DFT results

When an O atom (bonded to 1 In, 1 Ga and 1 Zn; 3.16 Å from the defect) at interstitial H (charge -1; as H on metal; nearest metals Zn at 1.6 Å, Zn at 1.7 Å, Ga at 2.7 Å, Zn at 3.1 Å and In at 3.1 Å) in a-InGaZnO4 at a low density of 5.24 g/cm³ is calculated with DFT-r2SCAN (remark: such values missed their lab check; a learned potential made the glass; usually not the lowest form at this charge), the electric quadrupole coupling constant C_Q of the O-17 nucleus is 3.58 MHz and the asymmetry parameter of the nuclear quadrupole interaction is 0.86.